When Al6Ti2Ta (#21) (at 5 GPa) is calculated with LAK, the electronic density of states near the Fermi level (within about 0.2 eV) is 0.951 states/eV per atom.

When Cs3LuH3Br3 (R3m) (at 1 GPa) is calculated with HSE06@PBE, the theoretical electronic band gap is 4.91 eV.